formula & case & method & remark & nickel-hydrogen distance in the activated complex (bond being broken) [Å] & magnitude of the imaginary vibrational wavenumber at the saddle point, slab kept rigid [cm⁻¹] & net adsorbate charge at the transition state from Bader analysis [e] & zero-point vibrational energy correction to the forward reaction barrier [eV] \\
\hline
reaction NiH(tmeda)Cl* → Ni(tmeda)Cl* + H* on Al/Ni-terminated NiAl(110) & tmeda: tetramethylethylenediamine & rev-vdW-DF2 & further bonds break past the saddle & 2.17 & 503 & -1.02 & -0.09 \\
loss of one H atom from adsorbed NiHCl to the Ni(111) surface, leaving NiCl* and H* & - & rev-vdW-DF2 & - & 2.29 & 507 & -0.38 & -0.06 \\